First-principles data

Task: estimate the HSE result for interstitial-type In defect near the boundary of non-crystalline Al$_{2}$O$_{3}$ on non-crystalline InGa$_{3}$Zn$_{2}$O$_{8}$ (3.8 Å into the amorphous InGa3Zn2O8 from interface 1, bonded to 5 O at charge +3, Fermi level at the VBM of amorphous InGa3Zn2O8, against tetragonal In) (remark: one site in one model; includes a wider rearrangement of the stack; the defect moves or rebonds away from this site; not converged with the cell's size; a hybrid's energy for a metal is a doubtful reference; not checked against measurements).
Answer: E$_{f}$ (q = +3) -7.14 eV

Q: What does rev-vdW-DF2 give for Co/Si-terminated CoSi$_{2}$(110) with adsorbed cyclo-C(CH$_{2}$CH$_{3}$)(SiH$_{2}$)CHCHCHCH (remark: this method missed its lab check)?
A: The energy of formation from CH$_{4}$(g), SiH$_{4}$(g) and H$_{2}$(g) is 5.32 eV.

Task: estimate the rev-vdW-DF2 result for Hf(cyclo[CCHCHCHCH])Cp(NH)Cl adsorbed on Hf/N-terminated HfN(100) (remark: this method missed its lab check).
Answer: formation energy E$_{f}$ with respect to solid hafnium and gaseous CH$_{4}$, HCl, NH$_{3}$ and H$_{2}$ 4.69 eV

Q: What does r²SCAN+rVV10//rev-vdW-DF2 give for atomic H adsorbed on Rh(211) precovered with 2.2 (MeCp) per nm² (1.78 nm² cell) (remark: the same calculation in rev-vdW-DF2 missed its lab check on clean surfaces; the slab's lower magnetic state isn't used)?
A: The formation energy with H$_{2}$(g) as the reference state is -0.61 eV.

Q: What does r²SCAN+rVV10//rev-vdW-DF2 give for Al(C2H5)Cp adsorbed on Al/Cu-terminated η2-CuAl(001) (axes b < c < a) (remark: the same calculation in rev-vdW-DF2 missed its lab check)?
A: The formation energy E$_{f}$ with respect to solid aluminum and gaseous CH$_{4}$ and H$_{2}$ is 7.14 eV.

Task: estimate the r²SCAN+rVV10//rev-vdW-DF2 result for adsorbed Ru(CH$_{3}$C(CH)C(CH$_{2}$)CH$_{3}$) on RuAl(110) with mixed Al/Ru termination (remark: the same calculation in rev-vdW-DF2 missed its lab check; some starts fell apart, so it may be short-lived; the slab's lower magnetic state isn't used).
Answer: formation energy E$_{f}$ with respect to solid ruthenium and gaseous CH$_{4}$ and H$_{2}$ 5.90 eV

Q: What does r²SCAN give for interstitial O near the interface of amorphous La2O3 on amorphous SiO2 (1.8 Å into the amorphous La2O3 from interface 1, bonded to 4 La at charge +2, bonded to 4 La at charge -2, Fermi level at the VBM of amorphous La2O3, against O2 molecules) (remark: one site in one model; the defect moves or rebonds away from this site; not converged with the cell's size; its depth differs with its charge; not checked against measurements)?
A: The E$_{f}$ (q = +2) is -1.76 eV.

Q: What does HISS give for an extra titanium atom in an interstitial position near the (001) Si/SiO$_{2}$ boundary (atomistic model 2) (1.0 Å into the Si from interface 1, bonded to 3 O + 1 Si at charge +2, bonded to 3 O + 1 Si at charge -1, Fermi level at the VBM of Si, against hcp Ti) (remark: one site in one model; a hybrid's energy for a metal is a doubtful reference; not checked against measurements)?
A: The E$_{f}$ (q = +1) is -1.59 eV, the E$_{f}$ (q = 0) is -0.06 eV and the E$_{f}$ (q = -1) is 0.51 eV.

Task: estimate the HSE result for oxygen vacancy near the a-HfO$_{2}$/a-Al$_{2}$O$_{3}$ interface (3-coordinated site (all Al) in a-Al$_{2}$O$_{3}$, 4.1 Å away from interface 1, E$_{F}$ at the top of the a-HfO$_{2}$ valence band, μ set by molecular O$_{2}$) (remark: one site in one model; a nearby site is lower; a lower state of another sort isn't counted; a lower structure may be missing; not checked against measurements).
Answer: E$_{f}$ (q = +2) -1.18 eV

Q: What does optB88-vdW//rev-vdW-DF2 give for CH2OH adsorbed on Ru(10-15) precovered with 5.9 C2H5 per nm² (1.35 nm² cell) (remark: the same calculation in rev-vdW-DF2 missed its lab check on clean surfaces; the layer rearranges into a higher form than its reference, and a lower one may exist; the layer has a lower arrangement that the search missed; the search may have missed a lower arrangement of the layer)?
A: The energy of formation from CH$_{4}$(g), H$_{2}$O(g) and H$_{2}$(g) is 1.39 eV and the change in adsorption energy relative to the clean surface (positive = weaker binding) is 1.05 eV.

Q: What does HISS give for F on O's site in amorphous In-Zn oxide (In:Zn = 1:3) (at an O site originally bonded to Zn at 1.99 Å, Zn at 2.02 Å, In at 2.13 Å, In at 2.30 Å, Fermi level at the conduction band minimum, against ½F2 and ½O2) (remark: a learned potential made the glass; not checked against measurements; one site in one model; includes a lasting rearrangement of the glass)?
A: The E$_{f}$ (q = +1) is -1.15 eV.

Q: What does HSE give for O interstitial (O_i) near the interface, m-HfO$_{2}$(001) on a-SiO$_{2}$ (2.2 Å into the monoclinic HfO2 from interface 1, bonded to 2 Hf + 1 O at charge +2, bonded to 2 Hf + 1 Si at charge -2, Fermi level at the VBM of monoclinic HfO2, against O2 molecules) (remark: one site in one model; its depth differs with its charge; not checked against measurements)?
A: The E$_{f}$ (q = +1) is -0.48 eV.

Task: estimate the HISS result for a Ga vacancy near the interface of SiO$_{2}$ on polar GaN (GaN side of interface 1, 3.3 Å in, Ga-face GaN(0001) in contact with SiO$_{2}$, bonded to 4 N, E$_{F}$ at VBM of GaN, against α-Ga) (remark: one site in one model; a hybrid's energy for a metal is a doubtful reference; not checked against measurements).
Answer: E$_{f}$ (q = 0) 7.47 eV and E$_{f}$ (q = -1) 8.98 eV

Task: estimate the HSE result for interstitial H near the interfaces of the Si(001)/SiO$_{2}$/ZrO$_{2}$ stack (2.4 Å into the amorphous ZrO2 from interface 2, the first interface of SiO2 with ZrO2, bonded to 1 O at charge +1, bonded to 2 Zr at charge -1, Fermi level at the VBM of Si, against H2 molecules) (remark: one site in one model; not checked against measurements).
Answer: E$_{f}$ (q = -1) 0.80 eV

Task: estimate the optB88-vdW//rev-vdW-DF2 result for SiH3SiH2SiH2 adsorbed on Si-terminated IrSi(011) (axes b < a < c) precovered with 2.5 CH2CHCH2 per nm² (surface cell area 1.57 nm²) (remark: the same calculation in rev-vdW-DF2 missed its lab check on clean surfaces; the layer rearranges into a higher form than its reference, and a lower one may exist; an adsorbate has partly split; an adsorbed state may be short-lived).
Answer: formation energy (reference species: SiH$_{4}$(g), H$_{2}$(g)) -1.04 eV and change in adsorption energy relative to the clean surface (positive = weaker binding) 0.95 eV

Task: estimate the rev-vdW-DF2 result for atomic C adsorbed on Al-terminated Ni2Al3(10-11) (remark: this method missed its lab check).
Answer: formation energy (reference species: CH$_{4}$(g), H$_{2}$(g)) 1.08 eV